Computed values

compound	case	functional	remark	computed mean energy of the majority-spin V d level in the gap (above the valence band edge) [eV]	computed bottom of the majority-spin V d level in the gap (above the valence band edge) [eV]	computed top of the majority-spin V d level in the gap (above the valence band edge) [eV]	filling of the majority-spin V d level in the gap [%]	share on V of the majority-spin V d level in the gap [%]
SnO2 (P42/mnm) heavily doped with V to 1.1×10²¹ cm⁻³ (4.17% substitution of Sn)	periodic dopants in charge state q = 0, undoped lattice parameters from r2SCAN, w/o SOC	r2SCAN	not checked against measurements	0.86	0.85	0.86	100	82